atomic S on the Pd(111) surface, 1.7 S atoms/nm², most stable site by rev-vdW-DF2 => height of S above the clean surface's top atoms 1.55 Å, distance from S to the nearest Pd 2.24 Å, Bader charge of S -0.11 e
transition state for inward diffusion of S at TiSi(210) with mixed Si/Ti termination, axes b < c < a, 1.0 S atoms/nm², between its most stable site on the surface and that up to 2.15 Å deep by rev-vdW-DF2 (remark: the saddle leads to a state with a displaced host atom) => height of S above the clean surface's top atoms -1.36 Å, distance from S to the nearest Ti 2.21 Å, distance from S to the nearest Si 2.46 Å, Bader charge of S -1.23 e